Computed values

Compound  Space group  Method  Result  expt.
L12 TiPd3  Pm-3m  r2SCAN meta-GGA  flat-surface solar absorptance 37 %; plasmonic FOM (−Re ε/Im ε) at 633 nm 0.00; reflectance at 633 nm 69 %; luminous transmittance in daylight (10 nm film) 10 %; reflectance contrast between polarisations at 633 nm 0 points; median-to-maximum ratio of the plasma frequencies along the three principal axes 1  -
TlGeBrF2  P2_1/m  perturbation theory for the dielectric response (r2SCAN)  electronic dielectric constant used for the polaron calculation 3.86  -
YRuSbO  P4/nmm  r2SCAN meta-GGA  ρ_calc 7.42 g/cm3; signed distance to the hull of all other phases (positive above) 105 meV/atom; cohesion energy 5.76 eV/atom; DOS at EF 0.31 per eV per atom  -
Ti4In2ON  P-3m1  phonons alone in PBEsol, at 300 K  electron mean free path at room temperature 3.0 nm  -
delafossite copper indium oxide  R-3m  r2SCAN meta-GGA  magnetic moment 0.00 Bohr magnetons per atom  -
NaRuO4  I41/a  HSE06 hybrid DFT  calculated VBM–CBM gap 1.40 eV  -
Cs2AuN3  P4/mbm  r2SCAN+rVV10  volume 26.4 Å^3/atom  -
LaIr2GeSi  I4mm  r2SCAN meta-GGA  enthalpy of formation -1.00 eV/atom  -
NaLiTl2S4  I-4m2  r2SCAN meta-GGA  magnetic moment 0.00 Bohr magnetons per atom  -
Y3Pd2Si3  Cmcm  r2SCAN meta-GGA  ρ_calc 5.96 g/cm3; signed distance to the hull of all other phases (positive above) 4 meV/atom; cohesion energy 5.33 eV/atom; DOS at EF 0.30 per eV per atom  -
SiHBr  Pnma  r2SCAN+rVV10  enthalpy of formation -0.34 eV/atom  -
Ta2O5  I-4m2  r2SCAN meta-GGA  ρ_calc 7.55 g/cm3; signed distance to the hull of all other phases (positive above) 61 meV/atom; cohesion energy 7.33 eV/atom  Ta2O5 (phase not stated): density = 8.2 g/cm³ (given as specific gravity), cohesive energy = 7.16 eV per atom (atomization enthalpy at 298 K, from measured heats, thermochemical cycle)